First-principles data

r²SCAN+rVV10 run on V3Fe (Pm-3n), -0.75% biaxial strain in the (001) plane finished: mean atomic volume = 12.1 Å³ per atom